First-principles data

At the r2SCAN+rVV10 level, a freestanding anatase (I41/amd) TiO₂ (112) slab with 6 cation layers (after adsorption of 3 H₂O per 29 Å² on each of the two surfaces) (remark: not checked against measurements) shows a surface stress along the cell's 5.34 Å edge (positive if tensile) of -0.17 N/m, a surface stress perpendicular to the cell's 5.34 Å edge (positive if tensile) of 0.69 N/m and a magnitude of the shear surface stress along the cell's 5.34 Å edge of 0.03 N/m.
According to harmonic transition-state theory on rev-vdW-DF2, the reaction Ta(CH3O)3(NH)* → Ta(CH3O)2(NH)* + CH3O* on N-terminated ε-TaN(10-11) (remark: this method missed its lab check on barriers) has a log10 of the forward rate constant in s⁻¹ (200 °C) of 7.9, a log10 of the forward rate constant in s⁻¹ (300 °C) of 9.0, a log10 of the forward rate constant in s⁻¹ (400 °C) of 9.7 and a log10 of the backward rate constant in s⁻¹ (300 °C, per site at unit coverages) of 0.5.
According to r2SCAN-D4//ωB97X-D3(BJ), electron-impact ion-pair formation from gas-phase SnH₂Br₂ giving SnH₂Br⁺ and Br⁻ (remark: not checked against measurements) has a thermochemical threshold energy at 0 K of 7.79 eV.
According to B2GP-PLYP-D3(BJ)//ωB97X-D3(BJ), the gas-phase dissociative electron attachment e⁻ + Ir(MeCp)(C2H4)2 → Ir(C2H4)2 + MeCp⁻ (remark: not checked against measurements) has a thermochemical threshold energy at 0 K of 2.40 eV.
At the r²SCAN level, polar orthorhombic (Pca21) ZrO2 with La on 6.25% of the cation sites and Nb on 6.25% of the cation sites ((001) film at -2% biaxial strain, one quasi-random Zr28La2Nb2O64 cell) (remark: not checked against measurements) shows a lattice constant a of 5.206 Å, a lattice constant b of 5.006 Å and a lattice constant c of 5.201 Å.
At the rev-vdW-DF2 level, CH₃CH(CH₃)CHC(CH₃)CH₃(ads) → CH₃C(CH₃)CHC(CH₃)CH₃(ads) + H(ads) on the Ru(0001) surface shows a C-H distance in the transition state (breaking bond) of 1.44 Å, a magnitude of the transition state's imaginary frequency (rigid slab) of 678 cm-1, a net Bader charge on the adsorbate in the transition state of -0.28 e and a zero-point correction to the forward barrier of -0.13 eV.
At the HSE06 + one-dimensional multiphonon theory level, a single vacancy (VGe) in Ge (germanium) (N↑ − N↓ equivalent to 1 μB at q = -3 and 0 μB at q = -4) (remark: depends on where the coupling is taken; such values missed their lab check badly, and real capture can be far faster) shows a direct multiphonon capture cross-section at 300 K (electron capture at charge -3) of 5.6e-18 cm², a direct multiphonon capture cross-section at 150 K (electron capture at charge -3) of 1.8e-18 cm², a direct multiphonon capture cross-section at 450 K (electron capture at charge -3) of 8.7e-18 cm², a direct multiphonon capture coefficient at 300 K (electron capture at charge -3) of 1.4e-10 cm³/s and an activation energy of the capture cross-section near 300 K (electron capture at charge -3) of 0.03 eV.
According to rev-vdW-DF2, scission of surface-bound SiH₃CH₃ into surface-bound CH₃ and SiH₃ on the Ni/Si termination of NiSi(111) (remark: not checked against measurements) has a reaction energy (each species adsorbed separately) of -1.20 eV.
At the HSE level, a Cu interstitial (Cuᵢ) in monoclinic hafnium dioxide (charge +2, spin 1/2, about Ci symmetry, nucleus: Hf with 7 O at 2.02 to 2.29 Å, 3.29 Å from the atom with the most spin, mean of 2 alike) (remark: hardly checked against measurements for such a metal; the isotropic part lacks core polarization) shows a principal ¹⁷⁷Hf hyperfine value (smallest in size) of -1.75 MHz, a principal ¹⁷⁷Hf hyperfine value (middle in size) of -1.92 MHz and a principal ¹⁷⁷Hf hyperfine value (largest in size) of -1.98 MHz.
According to DD-PBE0 + transition-state theory with r2SCAN prefactors, interstitial H in amorphous In-Ga-Zn oxide (In:Ga:Zn = 2:3:1) (174-atom sample no. 3) (remark: a learned potential made the glass; the activation energy is too high, to judge by measurements) has a log10 of the defect's diffusivity in cm²/s (at 100 °C, Fermi level at the conduction band minimum, with trapping at charge -1) of -18.2, a log10 of the defect's diffusivity in cm²/s (at 200 °C, Fermi level at the conduction band minimum, with trapping at charge -1) of -14.5, a log10 of the defect's diffusivity in cm²/s (at 300 °C, Fermi level at the conduction band minimum, with trapping at charge -1) of -12.1 and a log10 of the defect's diffusivity in cm²/s (at 400 °C, Fermi level at the conduction band minimum, with trapping at charge -1) of -10.5.
According to PBE0-D3(BJ)//ωB97X-D3(BJ), the gas-phase dissociative ionization e⁻ + Ta(NtBu)(OH) → Ta(NtBu)⁺ + OH + 2 e⁻ (remark: not checked against measurements; a ground state's spin is unsure) has a thermochemical threshold energy at 0 K of 11.85 eV.
At the transition-state theory on HSE06-D3(BJ)//r2SCAN+rVV10 level, the reaction O-H* + HfI4 → O-HfI3* + HI on β-Si3N4(0001) with 6.0 OH and 6.0 NH per nm² (1.50 nm² cell, gas at 10 Pa) (remark: r2SCAN+rVV10 missed its lab check on sticking probabilities; a lower path may exist; includes a surface proton's move; the slab has a lower form) shows a Arrhenius activation energy of the reaction from the adsorbed state (250 °C) of 1.62 eV and a log10 of the rate constant of the reaction from the adsorbed state in s⁻¹ (250 °C) of -2.2.
At the GGA-PBEsol level, the band of the rock of SiH2 bonded to two Ge (one mode per cell) at the reacting site after the step SiH2(g) → SiH2* (at neighbouring atoms of two dimers in one row (bare Ge and bare Ge)) on bare silicon (001) surface with a 2×1 reconstruction (lateral cell size 2.4 nm²) (remark: not checked against measurements; the product may have lower forms; rough, from few k-points) shows an infrared intensity (per cell, summed over both in-plane directions) of 1.5 km/mol.
According to HSE06 on r2SCAN geometries, a Zn atom (bonded to 4 O; 3.63 Å from the defect) at an O vacancy (charge 0; the missing O was bonded to 2 In, 1 Ga and 1 Zn; nearest metals In at 1.9 Å, In at 2.2 Å, Ga at 2.4 Å, Zn at 3.0 Å and Zn at 3.4 Å) in In-Ga-Zn oxide (amorphous, 2:1:3 metal atomic ratio) (remark: such values missed their lab check; a learned potential made the glass; includes a lasting rearrangement of the glass; the sign means little, as η is near 1) has a quadrupole coupling C_Q of ⁶⁷Zn of 12.9 MHz.
At the HSE06 on r2SCAN geometries level, an O atom (bonded to 1 In, 1 Ga and 2 Zn; 3.13 Å from the defect) at an O vacancy holding one H (charge +1; as H on metal; the missing O was bonded to 1 In and 2 Zn; nearest metals Zn at 1.8 Å, In at 2.2 Å, Zn at 2.3 Å, In at 2.8 Å and Ga at 3.1 Å) in non-crystalline InGaZnO₄ formed by cooling at 270 kelvin per picosecond (remark: such values missed their lab check; a learned potential made the glass; includes a lasting rearrangement of the glass) shows a quadrupole coupling C_Q of ¹⁷O of 4.03 MHz.
According to PBE0-D3(BJ) on r2SCAN+rVV10 geometries, the reaction Si-O + HF → Si-F + H-O of one molecule with one Si-O bond in organosilicate glass (SiCOH) with one methyl group to each Si (modelled as Si22C22O33H66) (at one 1.63 Å bond picked as typical, with the attacked Si bonded to 3 O and 1 C, and the leaving O to 2 Si at an angle of 148° to the bond) (remark: barely checked against measurements; the glass is a bond-switching model; probably about 0.2 eV too low, to judge by coupled cluster on molecules; a higher saddle may lie on the way) has a transition-state energy (relative to the free gas and the empty glass) of 0.99 eV and an activation barrier (from the molecule's lowest state beside the bond) of 1.30 eV.
According to r2SCAN+rVV10, the reaction Si-Si + HCl → Si-Cl + H-Si of one molecule with one Si-Si bond in hydrogenated amorphous silicon carbide (SiC:H) with 42% H (modelled as Si40C44H60) (at one 2.4 Å bond picked for a low transition state, with the attacked Si bonded to 3 C and 1 Si, and the leaving Si to 3 C and 1 Si at angles of 96°, 101° and 118° to the bond) (remark: this method missed its lab check on reaction energies; the glass is a bond-switching model; other bonds change too) has a reaction energy (from the free gas and the empty glass, negative if favourable) of -0.36 eV.
According to RPBE, oxygen interstitial at the asymmetric Σ33 grain boundary (-2 -13 5)/(-3 -3 2) in body-centered cubic molybdenum, 33.6° misorientation (site no. 76 of 90 in order of increasing energy from a machine-learning potential, 0.72 solutes per nm²) (remark: not checked against measurements) has a segregation energy from its most stable site in bulk Mo (negative if bound) of -0.51 eV.
At the DLPNO-CCSD(T)/CBS//B3LYP-D4 plus ωB97M-V/SMD solvation level, the aqueous cleavage of the Si-O bond of SiF3-OSi(OH)3 (a cluster model of SiO2) by OH⁻ (3 further explicit waters, etchant at 1 mol/L, associative path) (remark: this method missed its lab check) shows a Gibbs energy of the reactant complex relative to the separated reactants (25 °C) of -21.0 kJ/mol, a Gibbs energy of the first intermediate relative to the separated reactants (adduct, 25 °C) of -83.4 kJ/mol, a Gibbs energy of the second transition state relative to the separated reactants (Si-O forms, 25 °C) of -41.5 kJ/mol, a Gibbs energy of the second intermediate relative to the separated reactants (adduct, 25 °C) of -47.2 kJ/mol, a Gibbs energy of the third transition state relative to the separated reactants (Si-O breaks and 3 H transfers, 25 °C) of 1.2 kJ/mol and a Gibbs energy of the product complex relative to the separated reactants (25 °C) of -72.9 kJ/mol.
According to BEEF-vdW + harmonic transition-state theory on rescaled rev-vdW-DF2 geometries and vibrations, near-surface diffusion of F away from the bulk in Al/Sc-terminated Al₃Sc(111) (θ_F = 1.1 nm⁻², IS: lowest subsurface minimum at depth ≤ 2.15 Å, FS: lowest on-surface minimum) (remark: not checked against measurements) has a log10 of the rate constant in s⁻¹ (200 °C) of 11.6, a log10 of the rate constant in s⁻¹ (300 °C) of 11.8 and a log10 of the rate constant in s⁻¹ (400 °C) of 11.9.
At the transition-state theory on r2SCAN+rVV10 level, the reaction MoCl5 → MoCl4* + Cl* at a full inhibitor layer of benzenethiol (bound by PhSH → C6H5* + S* + ½ H2; 2.0 per nm²), less one molecule per cell, on clean W(110) (lateral cell area 1.48 nm², under 10 Pa of gas) (remark: not checked against measurements; from a constrained structure, not a true saddle; with estimated vibrations) shows a log10 of the net rate per site in s⁻¹, ignoring competing reactions (250 °C) of 4.1, a log10 of the net rate per site in s⁻¹, ignoring competing reactions (400 °C) of 4.1 and a log10 of the net rate per site in s⁻¹, ignoring competing reactions (550 °C) of 4.0.
At the HSE06 (relaxed in HSE06) + transition-state theory with r2SCAN prefactors level, interstitial H in amorphous In-Zn oxide (In:Zn = 1:3) (153-atom sample no. 4) (remark: a learned potential made the glass; the activation energy is too high, to judge by measurements; the highest saddle's energy is only estimated) shows an activation energy of the defect's diffusivity (charge +1, 100 to 400 °C) of 1.01 eV and a log10 of the diffusivity's Arrhenius prefactor in cm²/s (charge +1, 100 to 400 °C) of -1.1.
According to optB86b-vdW on r2SCAN geometries, Ru migration by the vacancy mechanism in NbC in Fm-3m (on Nb's site, paired with a vacancy of Nb) (remark: the same calculation in r2SCAN missed its lab check) has an activation energy of diffusion at a fixed vacancy concentration of 4.23 eV.
At the rev-vdW-DF2 with HSE06 band edges level, B on S's site in 2H-MoS2 in P63/mmc (with the pure elements as reservoirs) (remark: not checked against measurements) shows a formation energy with Fermi level in mid gap of 3.43 eV and a most stable charge with Fermi level in mid gap of -1 e.